Pd2Sb (P63/mmc)
functional: r2SCAN
average volume per atom: 17.3 Å^3/atom

SrMgIn (Pnma)
functional: r2SCAN
formation enthalpy: -0.42 eV/atom

Mg₃SrLi₂ (P6/mmm)
functional: r2SCAN
D_calc: 1.78 g/cc
energy relative to competing phases: 34 meV atom⁻¹
cohesive energy per atom: 1.72 eV/atom
N(E_F): 0.70 per eV per atom

Bi₂CaSe₄ (I4̄m2)
functional: r2SCAN+rVV10
net magnetization: 0.00 μB/atom

YAl2C2 (P63/mmc)
functional: r2SCAN
remark: the magnetic order is undecided
net magnetization: 0.07 μB/atom

Pt₅GeP (P4/mmm)
functional: r2SCAN, for the best-conducting or the mean polarisation
energy of the lowest-lying plasmon mode for the most conducting or the mean polarization: 19.11 eV

CuPtSr₂As₂ (P6̄m2)
functional: r2SCAN
line resistivity at 8 nm linewidth and 300 K (square cross-section, r2SCAN): 39.2 μΩ·cm

SrHgO2 (R-3m)
functional: DD-r2SCANH with spin-orbit coupling
calculated band-gap energy: 5.15 eV

CuY₄S₃ (I4/mmm)
functional: r2SCAN
average volume per atom: 21.7 Å^3/atom

MgCa₂Li₆O₆ (R3̄)
functional: HSE06
calculated minimum vertical gap between the valence and conduction bands: 6.46 eV

W₅LaGe₃ (P4/mmm), element: Ge
functional: a learned potential, harmonic, on a structure that the potential relaxed and DFT didn't
wavenumber of the lowest-lying q = 0 optical phonon computed with an ML potential (negative for an unstable mode): 42 1/cm
highest zone-centre mode wavenumber from an ML force field neglecting LO/TO splitting: 251 1/cm
lowest phonon frequency at cell-doubling wavevectors from a machine-learning potential (negative if imaginary): -82 1/cm
most negative phonon frequency (MLIP, 0 if no imaginary modes): -82 1/cm
MLIP maximum phonon frequency: 259 1/cm

CaHI (P4/nmm)
functional: HSE06
calculated band-gap energy: 4.12 eV

Sr₂GeTe (Cmcm)
functional: r2SCAN
D_calc: 4.63 g/cc
energy relative to competing phases: 55 meV atom⁻¹
cohesive energy per atom: 3.76 eV/atom
N(E_F): 0.10 per eV per atom

IrNiLu₂ (Fm3̄m), wavelength: 633, thickness: 10
functional: PBEsol, for the best-conducting or the mean polarisation
remark: above a zero of ε1 at 2.17 eV that is too damped to count
energy of the lowest-lying plasmon mode for the most conducting or the mean polarization: 11.73 eV

AlGeTe₃ (R3̄)
functional: HSE06
calculated band-gap energy: 1.72 eV

PtCa (P6₃/mmc)
functional: r2SCAN
net magnetization: 0.00 μB/atom

In₃Cu (P4/mmm)
functional: r2SCAN
net magnetization: 0.00 μB/atom

Au₂Mg₃ (P4/mbm)
functional: r2SCAN, for the best-conducting or the mean polarisation
energy of the lowest-lying plasmon mode for the most conducting or the mean polarization: 8.50 eV

TlRh₂P₂ (I4/mmm), element: Rh
functional: r2SCAN, with a core hole
mean Rh 3d5/2 core-level binding energy from core-hole calculations: 308.03 eV
range of Rh 3d5/2 core-level binding energies across sites: 0.00 eV

α-lanthanum metaborate
functional: r2SCAN, of the electrons alone, at long wavelengths
optical birefringence: 0.102
real part of the refractive index: 1.781
expt.: refractive index 1.769 (monoclinic, single crystal, at 589 nm, middle principal value)

strontium bromide (Pnnm)
functional: r2SCAN+rVV10
rigidity modulus: 6.8 GPa
Young's modulus (Y): 18.3 GPa

HfZrSeS5 (Pm)
functional: r2SCAN+rVV10
smallest energy separation to the next band among states near the valence band maximum: 0.34 eV

Pb2HgBr6 (C2/m)
functional: optB86b-vdW
net magnetization: 0.00 μB/atom

ZnLi₂Ge (P6₃/mmc)
functional: linear response in PBEsol
electron-phonon interaction constant λ: 0.20